First-principles data

## AlSbO4 [No. 18]
DFT (PBE) results
volume: 10 Å³ per atom

## MgLi2GeO4 [No. 119]
r2SCAN meta-GGA results
shear modulus: 103 GPa
Young's modulus: 246 GPa

## WCuO3F2 [No. 9]
r2SCAN meta-GGA results
magnetic moment: 0.0 μB per atom

## LuOI [No. 129]
r2SCAN meta-GGA results
electronic permittivity by r2SCAN: 4.39

## Zr3Lu2O9 [No. 1]
r2SCAN meta-GGA results
magnetic moment: 0.0 μB per atom

## Co3Na5O8 [No. 12]
r2SCAN meta-GGA results
computed band gap: 0.0 eV

## CuScGe [No. 216], without spin polarization
r2SCAN meta-GGA results
shear modulus: 65 GPa
Young's modulus: 162 GPa

## VCoCuBa3O8 [No. 8]
r2SCAN meta-GGA results
largest atomic moment: 2.77 μB
magnetisation: 0.00 T
lead of parallel spins over the best other order: -77 meV per magnetic atom